First-principles data

[r²SCAN+rVV10] EuICl in Pnma, No. 62: electric field gradient V_zz at Eu = 2.79 ×10²¹ V/m², electric field gradient asymmetry η at the europium nucleus = 0.11, magnitude of C_Q(Eu) = 60.9 MHz, highest nuclear quadrupole resonance frequency of europium = 18.2 MHz, electric field gradient V_zz at I = -8.40 ×10²¹ V/m², electric field gradient asymmetry η at the iodine nucleus = 0.06
[DFT-r2SCAN] Fe2Ta in P63/mmc, No. 194: worst-axis ρ_0λ = 15.9 ×10⁻¹⁶ Ω m², transport spin polarisation = 15 %
[DFT-r2SCAN] Pd2La2O5 in P42/m, No. 84: effective mass of conduction electrons within the a–b plane = 1.9 m_0, electron effective mass m_e* along the c direction = 1.1 m_0
[DFT-r2SCAN] Pt3Pd9Sr in C2/m, No. 12: D(E_F) = 1.16 per eV per atom
[DFT-r2SCAN] MnRbAtO6 in P312, No. 149: mean Bader effective charge Q_B of Rb = 0.91 e, mean Bader effective charge Q_B of Mn = 1.98 e, mean Bader effective charge Q_B of At = 3.23 e, mean Bader effective charge Q_B of O = -1.02 e
[DFT-r2SCAN] SnRh2As in P21/m, No. 11: D(E_F) = 0.18 per eV per atom
[DFT-r2SCAN] Ge2ON2 in Cc: elastic modulus c44 = 63.1 GPa, elastic modulus c55 = 80.0 GPa, elastic modulus c66 = 59.7 GPa, elastic modulus c15 = -34.5 GPa, elastic modulus c25 = -2.9 GPa, elastic modulus c35 = -28.8 GPa
[DFT-r2SCAN] PdRhBa2Ge in P4/nmm, No. 129: imaginary dielectric function ε_2 (interband only) at 0.5 eV = 31, imaginary dielectric function ε_2 (interband only) at 0.75 eV = 21, imaginary dielectric function ε_2 (interband only) at 1 eV = 16, imaginary dielectric function ε_2 (interband only) at 1.25 eV = 19, imaginary dielectric function ε_2 (interband only) at 1.5 eV = 15, imaginary dielectric function ε_2 (interband only) at 2 eV = 12
[r²SCAN+rVV10 shifted to the HSE06 gap] BaRb2O2 in P21/c, No. 14: direct absorption onset at α = 1 μm⁻¹ = 3.50 eV, calculated offset of the absorption onset above the band gap = 0.57 eV, direct absorption onset at α = 10 μm⁻¹ = 4.23 eV, direct absorption coefficient at 589 nm = 0.00 per μm, ideal solar conversion efficiency of a 0.5 micron thick PV cell without phonon-assisted absorption = 1.7 %
[DFT-r2SCAN] Mn2YbSi2 in I4/mmm, No. 139: D(E_F) = 0.56 per eV per atom
[DFT-r2SCAN] AuCo2MnN in P4/mmm, No. 123: imaginary dielectric function ε_2 (interband only) at 0.5 eV = 24, imaginary dielectric function ε_2 (interband only) at 0.75 eV = 23, imaginary dielectric function ε_2 (interband only) at 1 eV = 17, imaginary dielectric function ε_2 (interband only) at 1.25 eV = 21, imaginary dielectric function ε_2 (interband only) at 1.5 eV = 21, imaginary dielectric function ε_2 (interband only) at 2 eV = 20
[DFT-r2SCAN] Sr3Rh2Ga9 in Immm: shear modulus = 38.5 GPa, tensile modulus = 93.4 GPa, Poisson ratio (ν) = 0.21, mass density = 6.41 g/cm^3, bulk modulus (K) = 46.5 GPa, A_U = 1.3